{"compound": "ScBi3S6", "space_group": "P21/m", "system": "(010) surface, 7.7 Å film", "method": "optPBE-vdW", "remark": "doubtful: it includes the strain energy of another functional's geometry", "surface energy [J/m2]": 0.39}
{"compound": "L12 Cu3Pd(3 1 1) slab", "space_group": "Pm-3m", "system": "slab thickness = 4.4 Å", "method": "HISS", "remark": "doubtful: it includes the strain energy of another functional's geometry", "surface energy [J/m2]": 1.57}
{"compound": "ScNbRuRh", "space_group": "F-43m", "system": "(110) surface, 13.4 Å film", "method": "SevenNet-0 (machine-learned potential)", "surface energy [J/m2]": 1.30}
{"compound": "Rb2RuI6", "space_group": "Fm-3m", "system": "(111) surface, 12.7 Å film", "method": "r²SCAN+rVV10", "remark": "doubtful: it includes the strain energy of another functional's geometry", "surface energy [J/m2]": 0.15}
{"compound": "KPF6", "space_group": "R-3", "system": "(11-20) surface, 11.0 Å film", "method": "vdW-DF-cx", "remark": "doubtful: it includes the strain energy of another functional's geometry", "surface energy [J/m2]": 0.30}
{"compound": "Cu4Zn3Al2", "space_group": "P-3m1", "system": "(10-10) surface, 3.6 Å film", "method": "PET-OMat-S (machine-learned potential)", "surface energy [J/m2]": 1.24}
{"compound": "HgK2Cs2Sb2(11-20) slab", "space_group": "R-3m", "system": "slab thickness = 9.1 Å", "method": "r²SCAN+SOC", "remark": "doubtful: it includes the strain energy of another functional's geometry", "surface energy [J/m2]": 0.22}
{"compound": "MoP2", "space_group": "Cmc21", "system": "(100) surface, 9.4 Å film", "method": "HISS", "remark": "doubtful: it includes the strain energy of another functional's geometry", "surface energy [J/m2]": 2.75}
{"compound": "magnesium cyanamide(0 1 0) slab", "space_group": "Pnma", "system": "slab thickness = 8.1 Å", "method": "r²SCAN+rVV10", "surface energy [J/m2]": 0.98}
{"compound": "CuAlSe2", "space_group": "R3m", "system": "(11-20) surface, 11.9 Å film", "method": "PBEsol", "surface energy [J/m2]": 0.27}
{"compound": "Ga4Sr3(1 0 0) slab", "space_group": "Immm", "system": "slab thickness = 10.7 Å", "method": "r2SCAN", "surface energy [J/m2]": 0.85}
{"compound": "cadmium selenide(0 0 1) slab", "space_group": "P4_2/mnm", "system": "slab thickness = 10.8 Å", "method": "N12", "remark": "doubtful: it includes the strain energy of another functional's geometry", "surface energy [J/m2]": 0.24}
{"compound": "BiAlTe3", "space_group": "P21/m", "system": "(010) surface, 16.6 Å film", "method": "PBEsol", "surface energy [J/m2]": 0.18}
{"compound": "Sc8C2N3(1 1 0) slab", "space_group": "C2/m", "system": "slab thickness = 11.0 Å", "method": "r2SCAN", "surface energy [J/m2]": 1.71}
{"compound": "AlCo5(10-10) slab", "space_group": "P-62m", "system": "slab thickness = 3.7 Å", "method": "SevenNet-0 (machine-learned potential)", "surface energy [J/m2]": 2.59}
{"compound": "hexalithium uranate(10-11) slab", "space_group": "R-3m", "system": "slab thickness = 15.5 Å", "method": "rVV10+SOC", "remark": "doubtful: it includes the strain energy of another functional's geometry", "surface energy [J/m2]": 0.60}
{"compound": "Mo8WTa2(0 0 1) slab", "space_group": "C2/m", "system": "slab thickness = 6.8 Å", "method": "EAM (force field)", "surface energy [J/m2]": 2.64}
{"compound": "PbAgLa(11-20) slab", "space_group": "P6_3mc", "system": "slab thickness = 4.9 Å", "method": "HISS+SOC", "remark": "doubtful: it includes the strain energy of another functional's geometry", "surface energy [J/m2]": 0.93}
{"compound": "D019 Fe3Ge(10-11) slab", "system": "slab thickness = 6.0 Å", "method": "r2SCAN", "remark": "doubtful", "surface energy [J/m2]": 1.93}
{"compound": "InSbSe2(11-20) slab", "space_group": "R-3m", "system": "slab thickness = 10.4 Å", "method": "LDA", "remark": "doubtful: it includes the strain energy of another functional's geometry", "surface energy [J/m2]": 0.52}
{"compound": "In5NiRh4(1 1 0) slab", "space_group": "P4/mmm", "system": "slab thickness = 6.6 Å", "method": "SevenNet-l3i5 (machine-learned potential)", "surface energy [J/m2]": 0.93}
{"compound": "SnGa2In(1 0 0) slab", "space_group": "P4/nmm", "system": "slab thickness = 7.4 Å", "method": "PBEsol", "surface energy [J/m2]": 0.41}
{"compound": "VLaN2(10-10) slab", "space_group": "P3_121", "system": "slab thickness = 6.4 Å", "method": "PBEsol", "surface energy [J/m2]": 1.64}
{"compound": "AlGaPd(1 0 0) slab", "space_group": "I4mm", "system": "slab thickness = 10.0 Å", "method": "HISS", "remark": "doubtful: it includes the strain energy of another functional's geometry", "surface energy [J/m2]": 1.11}